Computed values

Ca2CuO2F2 [No. 139]
functional: r²SCAN
cell volume per atom: 12.4 Å3/atom

RbLuW2O8 [No. 126]
functional: HSE
calculated E_g (direct): 5.97 eV
volumetric mass density: 6.88 g/cm³